First-principles data

At the r2SCAN molecular dynamics level, the recoil ejection of W from the surface of initially clean W(110) with 7.1 H atoms added per nm² (kick along the outward normal to the W atom, which has 10 W-W and 3 W-H bonds to the surface and lies 1.07 Å below the highest atom, 0.85 nm² cell at 0 K, one trajectory after a recoil of 11.34 eV) shows a mag. moment on the W (atomic spheres, 166.67 fs) of 4.38 Bohr magnetons, a mag. moment on the W (atomic spheres, 216.58 fs) of 4.50 Bohr magnetons and a mag. moment on the W (atomic spheres, 272.83 fs) of 4.53 Bohr magnetons.